We ran rev-vdW-DF2 on TiF4* on Si-terminated C54-TiSi2(111) with 8.8 preadsorbed CH3* per nm² (periodic surface cell of 1.36 square nanometres) (remark: this method missed its lab check on clean surfaces; the surface itself rearranges; may include a further rebuilding of the surface) and found that its adsorption energy E_ads (negative = bound) is -0.29 eV and its E_ads − E_ads(clean surface), positive if weaker is -0.06 eV.
When RhCl(CO)2 on the (211) surface of rhodium precovered with 7.5 NH species per nm² (periodic surface cell of 1.07 square nanometres) is calculated with RPBE//rev-vdW-DF2 (remark: the same calculation in rev-vdW-DF2 missed its lab check on clean surfaces; the layer rearranges into a higher form than its reference, and a lower one may exist; an adsorbed state may be short-lived), the adsorption energy E_ads (negative = bound) is -1.37 eV.
We ran r2SCAN+rVV10//rev-vdW-DF2 on MeC(NMe)NHMe on the Al/Ru-terminated RuAl(110) surface (HMe-amd: N,N'-dimethylacetamidine) (remark: the same calculation in rev-vdW-DF2 missed its lab check; the slab's lower magnetic state isn't used) and found that its adsorption energy E_ads (negative = bound) is -2.29 eV and its formation energy E_f with respect to gaseous CH4, NH3 and H2 is 2.85 eV.
When MoO2Cl2 on GaN(10-10) where each outermost Ga holds one NH2 and each outermost N holds one H (undissociated, 1.01 molecules/nm²) is calculated with r2SCAN+rVV10 (remark: not checked against measurements), the adsorption energy (negative if bound) is -1.74 eV.
We ran HSE06-D3//r2SCAN+rVV10 on N2H4 adsorbed on fluorinated rutile TiO2(110), with 5.2 terminal F and 5.2 bridging F per nm² (coverage 0.87 per nm², intact) (remark: not checked against measurements; depends on the slab's thickness; the surface is metastable, as it has a lower form) and found that its adsorption energy (negative if bound) is -1.12 eV.
When adsorbed MoF5 on Si-terminated Mo3Si(110) carrying 14.8 pre-adsorbed H per nm² (periodic surface cell of 1.35 square nanometres) is calculated with rev-vdW-DF2 (remark: this method missed its lab check on clean surfaces; the layer rearranges into a higher form than its reference, and a lower one may exist; it may split as it lands), the adsorption energy E_ads (negative = bound) is -2.64 eV.
When SiMe3(NMe2) adsorbed on α-cristobalite SiO2(101) with 4.9 Si-H per nm² (coverage 0.61 per nm², intact) is calculated with r2SCAN+rVV10 (remark: not checked against measurements), the adsorption energy (negative if bound) is -0.43 eV.
We ran RPBE//rev-vdW-DF2 on adsorbed CH3 on NiAl(110) (mixed Al/Ni termination, PF3 precoverage 3.2 nm⁻²) (periodic surface cell of 0.94 square nanometres) (remark: the same calculation in rev-vdW-DF2 missed its lab check on clean surfaces) and found that its adsorption energy E_ads (negative = bound) is -1.11 eV and its E_ads − E_ads(clean surface), positive if weaker is 0.01 eV.
We ran rev-vdW-DF2 on adsorbed SiCl4 on Si-terminated NbSi2(10-12) carrying 6.5 pre-adsorbed Br per nm² (periodic surface cell of 1.53 square nanometres) (remark: this method missed its lab check on clean surfaces; the surface itself rearranges) and found that its adsorption energy E_ads (negative = bound) is -0.35 eV and its E_ads − E_ads(clean surface), positive if weaker is 0.05 eV.
We ran r2SCAN+rVV10 on Co(CO)3(NO) adsorbed at the bare (-111) face of monoclinic HfO2 (undissociated, 0.76 molecules/nm²) (remark: not checked against measurements) and found that its adsorption energy (negative if bound) is -1.47 eV.
When MoO2Cl2 on Si(111) whose top Si atoms each carry one OH (undissociated, 0.87 molecules/nm²) is calculated with HSE06-D3//r2SCAN+rVV10 (remark: not checked against measurements; the gap nearly closes, so it's sensitive to the cell and method; an idealized termination; at best metastable, as a reacted form is lower in r2SCAN+rVV10), the adsorption energy (negative if bound) is -1.01 eV.
We ran r2SCAN+rVV10//rev-vdW-DF2 on RhF5 on MnP-type RhSi(011) (axes b < a < c), Si termination, precovered with 7.6 F per nm² (periodic surface cell of 1.58 square nanometres) (remark: the same calculation in rev-vdW-DF2 missed its lab check on clean surfaces; the surface itself rearranges; the layer rearranges into a higher form than its reference, and a lower one may exist; an adsorbed state may be short-lived; the search may have missed a lower arrangement of the layer) and found that its adsorption energy E_ads (negative = bound) is -4.62 eV and its E_ads − E_ads(clean surface), positive if weaker is 2.78 eV.
When atomic F adsorbed on Ru/Si-terminated CsCl-type RuSi(110) precovered with 14.4 Ru per nm² (0.97 nm² cell) is calculated with optB88-vdW//rev-vdW-DF2 (remark: the same calculation in rev-vdW-DF2 missed its lab check on clean surfaces; the surface itself rearranges; the program warned about an electronic state), the adsorption energy E_ads (negative = bound) is -4.90 eV and the E_ads − E_ads(clean surface), positive if weaker is -0.10 eV.
We ran optB88-vdW//rev-vdW-DF2 on Ru(CH2CHCHCH2)(PhEt) adsorbed on Ru(10-15) precovered with 1.2 PhEt per nm² (1.69 nm² cell, PhEt: ethylbenzene) (remark: the same calculation in rev-vdW-DF2 missed its lab check on clean surfaces; an adsorbate's ring lies on the surface, and has nearly left its metal) and found that its adsorption energy E_ads (negative = bound) is -4.86 eV and its E_ads − E_ads(clean surface), positive if weaker is -0.42 eV.
When H2O adsorbed on the Ir(211) surface precovered with 9.1 × 10^14 O atoms/cm² (periodic surface cell of 1.09 square nanometres) is calculated with r2SCAN+rVV10//rev-vdW-DF2 (remark: the same calculation in rev-vdW-DF2 missed its lab check on clean surfaces; the layer has a lower arrangement that the search missed; the search may have missed a lower arrangement of the layer), the adsorption energy E_ads (negative = bound) is -1.34 eV and the E_ads − E_ads(clean surface), positive if weaker is -0.44 eV.
We ran optB88-vdW//rev-vdW-DF2 on Al(N(CH3)2)2(MeCp) adsorbed on Al-terminated D023-ZrAl3(110) (remark: the same calculation in rev-vdW-DF2 missed its lab check) and found that its adsorption energy E_ads (negative = bound) is -3.12 eV and its ΔE_f [Al(s), CH4(g), NH3(g), H2(g) reference] is 6.28 eV.